First-principles data

PBEsol gives CaNi3Si2 in #191 (+2% biaxial strain in the (10-10) plane) a density of states within about 0.2 eV of the Fermi level of 0.634 states/eV per atom, an energy relative to the unstrained cell of 9.269 meV/atom and a mean in-plane stress, positive in tension of 5.279 GPa.
r2SCAN gives VSiC2 in #156 a lattice constant a of 3.113 Å, a lattice constant c of 15.59 Å, a density of 3.925 g/cm³, a mean distance to the nearest neighbour of 1.901 Å, a shortest distance from V to its first shell of neighbours of 1.906 Å and a longest distance from V to its first shell of neighbours of 2.038 Å.
PBEsol predicts that YCdAsO in #129 (on the lattice of YZnAsO) has a mean distance to the nearest neighbour of 2.463 Å and a mean distance from the Cd site to its 8 nearest neighbours of 2.733 Å.
PBEsol gives ZrNb2Si2C5 in P3m1 (P3m1 order with 40% unlike pairs) a volume of 12.9 Å³/atom.
PBEsol predicts that Mg5HgS4Se2 in #156 (-4.5% biaxial strain in the (11-20) plane) has an onset of strong absorption (10 per μm) of 3.182 eV, a reflectance at 589 nm of 18.16 %, a refractive index at 589 nm of 2.474, an extinction coefficient at 589 nm of 0.151, a refractive index at 193 nm of 2.223 and an extinction coefficient at 193 nm of 1.802.
SCAN gives epsilon-tricobalt nitride a density of states within about 0.2 eV of the Fermi level of 0.856 states/eV per atom, a spin polarisation near the Fermi level of -61.65 % and a largest spin moment on one atom of 1.282 μB.
HSE06 gives Ir2Sn in #62 a volume of 15.8 Å³/atom.
PBEsol predicts that ZrWO4 in #141 has a lowest optical phonon at the zone centre (negative if imaginary) of -87.98 cm⁻¹.